{"formula": "rhombohedral MoF₃ (molybdenum trifluoride)", "sg": "#167", "xc": "HSE06", "net spin moment [μB per atom]": 0.00}
{"formula": "tetragonal NiMnTeO₆", "sg": "#102", "xc": "r2SCAN+U", "net spin moment [μB per atom]": 0.56}
{"formula": "hexagonal CrPt₃", "sg": "#194", "xc": "r2SCAN", "net spin moment [μB per atom]": 0.00, "lab value": "CrPt3 (Cu3Au type, Pm-3m): saturation moment per atom 0.545 μB (0 K, ordered state)"}
{"formula": "monoclinic MnCrO₃", "sg": "#9", "xc": "r2SCAN", "remark": "the magnetic order is undecided", "net spin moment [μB per atom]": 0.00}
{"formula": "Li2PtH4", "sg": "P4/mmm", "xc": "r2SCAN", "net spin moment [μB per atom]": 0.00}
{"formula": "monoclinic Y₂RuIrGa₂", "sg": "#11", "xc": "PBE", "net spin moment [μB per atom]": 0.00}
{"formula": "K4HgAs2", "sg": "R-3m", "xc": "r2SCAN+rVV10", "net spin moment [μB per atom]": 0.00}
{"formula": "rhombohedral NiCrO₃", "sg": "#155", "xc": "r2SCAN+rVV10", "net spin moment [μB per atom]": 0.80}
{"formula": "trigonal NaTi₆H₂Cl₁₄", "sg": "#164", "xc": "r2SCAN+rVV10", "remark": "the magnetic order is undecided", "net spin moment [μB per atom]": 0.13}
{"formula": "cubic ErMgRuH₆", "sg": "#216", "xc": "r2SCAN", "remark": "4f moments left out", "net spin moment [μB per atom]": 0.00}
{"formula": "tetragonal CaLuFeO₄", "sg": "#129", "xc": "r2SCAN+U", "net spin moment [μB per atom]": 0.00}
{"formula": "hcp MoH", "xc": "PBE", "net spin moment [μB per atom]": 0.00}